First-principles data

[HSE06 hybrid DFT] 4H-silicon carbide, Rh(Si) defect, ground-state configuration in each charge state (remark: not checked against measurements): hydrostatic strain-induced shift in formation energy for charge state q = -1 at ΔV/V = -1.5%, with E_F at the valence band maximum = 137 meV, hydrostatic strain-induced shift in formation energy for charge state q = -1 at ΔV/V = +1.5%, with E_F at the valence band maximum = -133 meV, change in defect formation energy at -2% biaxial strain in the (001) plane for charge state -1, with the Fermi level at the VBM = 168 meV, change in defect formation energy at +2% biaxial strain in the (001) plane for charge state -1, with the Fermi level at the VBM = -391 meV, formation enthalpy change of the defect in charge state -1 with uniaxial loading along [100] to -1% strain, preferred orientation, Fermi energy at the valence-band edge = -58 meV, formation enthalpy change of the defect in charge state -1 with uniaxial loading along [100] to +1% strain, preferred orientation, Fermi energy at the valence-band edge = -134 meV
[HSE06 hybrid DFT] wurtzite AlN (P63mc), Si on Al's site next to a vacancy of N, in its lowest form at each charge (remark: not checked against measurements): change in defect formation energy at -1.5% volumetric strain under hydrostatic deformation, charge state 0 = -50 meV, change in defect formation energy at +1.5% volumetric strain under hydrostatic deformation, charge state 0 = 38 meV, change in defect formation energy at -2% biaxial strain in the (001) plane for charge state 0 = -599 meV, change in defect formation energy at +2% biaxial strain in the (001) plane for charge state 0 = 484 meV, ΔE_form (-1% strain, uniaxial stress ∥ [100], q = 0, most stable orientation) = -100 meV, ΔE_form (+1% strain, uniaxial stress ∥ [100], q = 0, most stable orientation) = 92 meV
[HSE06 hybrid DFT] wurtzite gallium nitride (P63mc, hexagonal), V(N)-B(Ga) pair, ground-state configuration in each charge state (remark: not checked against measurements): hydrostatic strain-induced shift in formation energy for charge state q = +3 at ΔV/V = -1.5%, with E_F at the valence band maximum = 6 meV, hydrostatic strain-induced shift in formation energy for charge state q = +3 at ΔV/V = +1.5%, with E_F at the valence band maximum = -16 meV, change in defect formation energy at -2% biaxial strain in the (001) plane for charge state +3, with the Fermi level at the VBM = 261 meV, change in defect formation energy at +2% biaxial strain in the (001) plane for charge state +3, with the Fermi level at the VBM = 49 meV, formation enthalpy change of the defect in charge state +3 with uniaxial loading along [100] to -1% strain, preferred orientation, Fermi energy at the valence-band edge = 99 meV, formation enthalpy change of the defect in charge state +3 with uniaxial loading along [100] to +1% strain, preferred orientation, Fermi energy at the valence-band edge = 20 meV
[HSE06 hybrid DFT] monoclinic hafnium oxide, V(O)-V(O) pair, ground-state configuration in each charge state (remark: the pair may not be bound; not checked against measurements): hydrostatic strain-induced shift in formation energy for charge state q = +4 at ΔV/V = -1.5%, with E_F at the valence band maximum = 106 meV, hydrostatic strain-induced shift in formation energy for charge state q = +4 at ΔV/V = +1.5%, with E_F at the valence band maximum = -179 meV, change in defect formation energy at -2% biaxial strain in the (001) plane for charge state +4, with the Fermi level at the VBM = -373 meV, change in defect formation energy at +2% biaxial strain in the (001) plane for charge state +4, with the Fermi level at the VBM = -127 meV, change in defect formation energy at -1% strain under uniaxial stress along [100], charge state +4, Fermi level at the VBM = -70 meV, change in defect formation energy at +1% strain under uniaxial stress along [100], charge state +4, Fermi level at the VBM = 45 meV